{"formula": "TiZnAl₂", "sg": "P4/mmm", "xc": "r²SCAN", "shear modulus G [GPa]": 90, "Young's modulus of elasticity [GPa]": 214}
{"formula": "PrNi9Si2", "sg": "I41/amd", "xc": "r²SCAN", "shear modulus G [GPa]": 84, "Young's modulus of elasticity [GPa]": 220}
{"formula": "tetragonal bismuth oxybromide", "xc": "r2SCAN+D4", "shear modulus G [GPa]": 25, "Young's modulus of elasticity [GPa]": 63}
{"formula": "CuZnSc2GaO6", "sg": "P2/m", "xc": "r²SCAN", "shear modulus G [GPa]": 53, "Young's modulus of elasticity [GPa]": 144}
{"formula": "RbKF₂", "sg": "P6₃/mmc", "xc": "r2SCAN+rVV10", "shear modulus G [GPa]": 16, "Young's modulus of elasticity [GPa]": 42}
{"formula": "IrPd₄Cu₉Ga₂", "sg": "Cmmm", "xc": "r²SCAN", "shear modulus G [GPa]": 55, "Young's modulus of elasticity [GPa]": 150}
{"formula": "CsTa₄Si₈N₁₆", "sg": "P6̄m2", "xc": "r2SCAN+rVV10", "shear modulus G [GPa]": 50, "Young's modulus of elasticity [GPa]": 129}
{"formula": "Hf₅S₈", "sg": "R3̄m", "xc": "r²SCAN", "shear modulus G [GPa]": 54, "Young's modulus of elasticity [GPa]": 132}
{"formula": "Zn₃InAl₅Se₁₂", "sg": "C2", "xc": "r2SCAN+rVV10", "shear modulus G [GPa]": 26, "Young's modulus of elasticity [GPa]": 66}
{"formula": "La₄CuGaAs₂F₂", "sg": "P6₃/mmc", "xc": "PBEsol", "shear modulus G [GPa]": 34, "Young's modulus of elasticity [GPa]": 89}
{"formula": "ThNi", "sg": "Cmcm", "xc": "r²SCAN", "shear modulus G [GPa]": 20, "Young's modulus of elasticity [GPa]": 55}
{"formula": "Mo₂SiB₂", "sg": "I4̄m2", "xc": "r²SCAN", "shear modulus G [GPa]": 169, "Young's modulus of elasticity [GPa]": 422}
{"formula": "Zr₄Mn₃Fe₂Ni₂Ru", "sg": "Amm2", "xc": "r²SCAN", "shear modulus G [GPa]": 68, "Young's modulus of elasticity [GPa]": 172}
{"formula": "Cu₁₂Sb₃AsS₁₆", "sg": "Amm2", "xc": "r2SCAN+rVV10", "shear modulus G [GPa]": 31, "Young's modulus of elasticity [GPa]": 82}
{"formula": "ZrPt₂Sn₃", "sg": "Pn3̄m", "xc": "r2SCAN+rVV10", "shear modulus G [GPa]": 65, "Young's modulus of elasticity [GPa]": 167}
{"formula": "BeGeN₂", "sg": "Pna2₁", "xc": "r²SCAN", "shear modulus G [GPa]": 157, "Young's modulus of elasticity [GPa]": 377}
{"formula": "Sn₃Te₄", "sg": "R3̄m", "xc": "r2SCAN+rVV10", "shear modulus G [GPa]": 10, "Young's modulus of elasticity [GPa]": 27}
{"formula": "molybdenum trioxide (MoO₃)", "sg": "Fdd2", "xc": "r²SCAN", "shear modulus G [GPa]": 22, "Young's modulus of elasticity [GPa]": 54}
{"formula": "Fe₇Cu₂", "sg": "Fmmm", "xc": "r²SCAN", "shear modulus G [GPa]": 50, "Young's modulus of elasticity [GPa]": 137}
{"formula": "Li₃CaYSiN₄", "sg": "C2/m", "xc": "r²SCAN", "shear modulus G [GPa]": 91, "Young's modulus of elasticity [GPa]": 214}
{"formula": "Mg₂Zr₇C₃N₆", "sg": "P3̄1m", "xc": "PBEsol", "shear modulus G [GPa]": 162, "Young's modulus of elasticity [GPa]": 391}
{"formula": "CdInF₃", "sg": "P4/nmm", "xc": "r2SCAN+rVV10", "shear modulus G [GPa]": 26, "Young's modulus of elasticity [GPa]": 68}
{"formula": "Rb₂NpO₄", "sg": "I4/mmm", "xc": "r²SCAN", "shear modulus G [GPa]": 27, "Young's modulus of elasticity [GPa]": 69}
{"formula": "LaScCCl₂", "sg": "P2₁/m", "xc": "r²SCAN", "shear modulus G [GPa]": 16, "Young's modulus of elasticity [GPa]": 40}
{"formula": "Sc₂Co₃Ga", "sg": "P3̄m1", "xc": "r²SCAN", "shear modulus G [GPa]": 66, "Young's modulus of elasticity [GPa]": 166}
{"formula": "Ni4CuZnSi7", "sg": "Imma", "xc": "r²SCAN", "shear modulus G [GPa]": 52, "Young's modulus of elasticity [GPa]": 140}
{"formula": "TlPaO₃", "sg": "Pm3̄m", "xc": "r²SCAN", "shear modulus G [GPa]": 61, "Young's modulus of elasticity [GPa]": 161}
{"formula": "strontium orthovanadate (Sr₃V₂O₈)", "sg": "R3̄m", "xc": "r²SCAN", "shear modulus G [GPa]": 39, "Young's modulus of elasticity [GPa]": 102}
{"formula": "Si9O2N6", "sg": "P21", "xc": "r²SCAN", "shear modulus G [GPa]": 87, "Young's modulus of elasticity [GPa]": 217}
{"formula": "ruthenium dioxide (RuO₂)", "sg": "Pbcn", "xc": "r²SCAN", "shear modulus G [GPa]": 99, "Young's modulus of elasticity [GPa]": 262}
{"formula": "BaMgPt", "sg": "P4/nmm", "xc": "r²SCAN", "shear modulus G [GPa]": 16, "Young's modulus of elasticity [GPa]": 42}
{"formula": "Bi₂TeS₂", "sg": "R3m", "xc": "r2SCAN+rVV10", "shear modulus G [GPa]": 21, "Young's modulus of elasticity [GPa]": 52}